Simulation summary

Task: estimate the r2SCAN meta-GGA result for substitutional copper on the silver site (12-fold site) in YAg8Al4 (C2/m) (1/16 substitution).
Answer: electronic density of states near the Fermi level (within about 0.4 eV) 0.317 states/eV per atom

Task: estimate the r2SCAN meta-GGA result for Ta6OsRu (P4/mmm).
Answer: reflectance at 589 nm 54.62 %, 589 nm refractive index 3.466 and 193 nm refractive index 1.817

Q: What does r2SCAN meta-GGA give for the (10-10) surface of Nb2Co3Al (P63/mmc) (8.4 Å film)?
A: The work function Φ is 4.28 eV.

Task: estimate the PET-OMAD-S (machine-learned potential) result for V2Mo5 (C2/m).
Answer: volume 14.6 A^3/atom

Task: estimate the PET-OMAD-S (machine-learned potential) result for the (010) face of CdZn2STe2 (Imm2) (d_slab = 12.8 Å).
Answer: specific surface energy 0.33 J m⁻²

Q: What does HSE06 hybrid DFT give for ScAu3O6 (P-1) (remark: doubtful)?
A: The formation energy per atom is -0.93 eV per atom.

Q: What does AM05 give for a neutral H interstitial in SrVNiAs2 (I-4m2) (25-atom cell, from the pure elements) (remark: doubtful: it includes the strain energy of another functional's geometry)?
A: The E_form is 0.19 eV.

Q: What does HSE06 hybrid DFT give for the (001) surface of AgBO2 (C2/c) (7.6 Å film)?
A: The calculated energy band gap is 3.76 eV.

Task: estimate the DFT (PBEsol) result for the (100) face of TbAgTe2 (P-42_1m) (d_slab = 6.9 Å) (remark: not the ground state).
Answer: average nearest-neighbor distance ⟨dNN⟩ 2.804 Å, geometric slab thickness excluding atomic radii 6.814 Å and minimum atomic pair distance r_min 2.699 Å

Q: What does HSE06 hybrid DFT give for Cs2Rh2SeS3 (Cm) (remark: doubtful)?
A: The orientationally averaged effective hole mass (harmonic average) is 0.963 m0.

Task: estimate the r²SCAN+rVV10 result for substitutional sulfur on the fluorine site (next to 1 V) in Cs2VF4 (I4/mmm) (1/20 substitution) (remark: not the ground state; doubtful: the run may have ended in a false, metastable or unconverged electronic or spin state).
Answer: substitution energy 3.73 eV

Task: estimate the r2SCAN meta-GGA result for the (11-20) surface of TiPd4Al3 (R-3m) (6.5 Å film).
Answer: electronic density of states near the Fermi level (within about 0.2 eV) 0.516 states/eV per atom